1. Ba2ZnF6 (P-3m1), -1.5% uniaxial strain along [0001]: SevenNet-0 (machine-learned potential) volume 15.3 Å³ per atom
2. Au₂GeSSe₂ (Cmc2₁): PBEsol calculated smallest direct gap 0.680 eV
3. Sn₃Ge₅ (P4̄m2), (110) biaxial strain, ε = +0.75%: PET-MAD-S 1.6 (machine-learned potential) (remark: without LO-TO splitting) top optical phonon 250 cm⁻¹
4. Ca4ZnCuO6 (C2/m): SevenNet-l3i5 (machine-learned potential) lowest optical phonon at the zone centre (negative if imaginary) 66.93 cm⁻¹
5. Nb3WNi2Al6 (R3m): PET-OMat-S (machine-learned potential) energy of formation -0.44 eV per atom
6. TiNbO4 (I-4m2): AM05 net moment 0.10 μB per atom
7. Ge2BiSbSe5 (Cm), +0.5% uniaxial strain along [100]: r2SCAN lowest optical phonon at the zone centre (negative if imaginary) -76.10 cm⁻¹
8. CuRh₂ (I4/mmm): r2SCAN volume 13.1 Å³ per atom
9. Sr₂SeTe (R3m): r2SCAN density 4.593 g/cm³, mean distance to the nearest neighbour 3.210 Å, lattice constant a 4.505 Å, lattice constant c 23.55 Å, shortest distance from Sr to another atom 3.157 Å
10. 6H-silicon carbide (P6₃mc), external pressure of 7.5 GPa: MN12-L calculated smallest direct gap 3.634 eV [expt.: SiC (3C, F-43m) at ambient pressure: smallest direct gap 6.0 eV (298 K)]
11. AlGaF6 (R-3): PBEsol static permittivity 5.7
12. ZnPtLa₂Si₂ (P6̄m2): MS2 density of states within about 0.2 eV of the Fermi level 0.779 states/eV per atom